Simulation summary

Crystal	Case	Theory	Hirshfeld atomic charge of Cr [e]	Cyclopentadienyl Hirshfeld charge q(Cp) [e]	Hydroxo ligand Hirshfeld charge q(OH) [e]	Unpaired spin population on chromium from Hirshfeld analysis	Cp spin population (Hirshfeld)	sum of Hirshfeld spin populations on O and H of the hydroxo ligand
gaseous CrCp(OH)	name: (cyclopentadienyl)(hydroxo)chromium	ωB97X-D3(BJ)	0.48	-0.16	-0.32	3.75	0.18	0.06